crystal  symmetry  case  functional  remark  result
PdCu2Ag  P4/mmm  -  PBEsol  without LO-TO splitting  highest-frequency Γ mode without LO–TO splitting 231 cm-1
Zr12AlGaO2  R-3  +1% (0001) biaxial strain  r2SCAN  -  electronic DOS in a window of about ±0.4 eV centered on the Fermi energy 0.806 states/eV per atom; E_strain 2.356 meV/atom; mean in-plane stress (negative in compression) 2.018 GPa
CoPtPdSi3  P4mm  -  LDA  -  electronic DOS in a window of about ±0.2 eV centered on the Fermi energy 0.509 states/eV per atom
Fe3CoMn2  C2/m  +1.6% (001) biaxial strain, out-of-plane dimension fixed  r2SCAN  -  magnetization M 2.65 μB per atom
NaBaPbNbO6  F-43m  -  PBEsol  -  formation energy per atom -2.12 eV per atom
AlYAu2  Fm-3m  -  PBEsol  -  calculated density 11.09 g/cm^3; average nearest-neighbour interatomic distance 2.916 angstrom; unit-cell parameter a 6.734 angstrom; mean Au-site bond distance (CN = 8) 2.916 angstrom
CaInZnSi2  I-4m2  -  HSE06  -  formation energy per atom -0.08 eV per atom
Nb2MoRu  P4/mmm  -  HSE06  -  electronic DOS in a window of about ±0.2 eV centered on the Fermi energy 0.263 states/eV per atom
C6H6Se4  P2_1  -  r2SCAN+D3(BJ)  -  volume 13.9 Å³/atom
TaMoAuAl5  Pmm2  -  PBEsol+DMFT  -  largest persistent d-electron local moment in the paramagnet 0.087 μB; largest equal-time local magnetic moment of any d shell 1.698 μB; quasiparticle mass renormalisation 1.038
Sr2Cu3O5  Cmmm  -2% (010) biaxial strain  r2SCAN  -  volume 12.8 Å³/atom
Au2CoSn  F-43m  -  HSE06  -  magnetization M 0.46 μB per atom
TiCo2Al5  I4/mmm  -  r2SCAN+rVV10  -  volume 13.5 Å³/atom
Pd2AuCuSn4  P-3m1  -  r2SCAN  -  volume 20.3 Å³/atom
FeSCl  C2/m  -  rev-vdW-DF2  -  electronic DOS in a window of about ±0.2 eV centered on the Fermi energy 0.488 states/eV per atom; spin polarisation near the Fermi level -3.97 %; maximum site-projected spin moment 1.045 μB
PbCd2Se2Te  P3m1  -  r2SCAN  -  volume 26.7 Å³/atom